Formula & Case & Theory & Length of the new H-As bond in the product [Å] & Length of the new P-Ga bond in the product [Å] \\
\hline
otherwise clean GaAs(001)-β2(2×4) surface & reaction PH2* → PH* + H* (decomposition of an adsorbed fragment; the group's H moves to a surface As atom that is three or more bonds from its site, and its P atom bonds to a surface Ga atom that is two bonds from its site) at a threefold atom at the trench's edge and the dimer atom that it bears (Ga-PH2 and As-H), in-plane supercell area 2.55 nm² & r²SCAN+rVV10 & 1.51 & 2.45 \\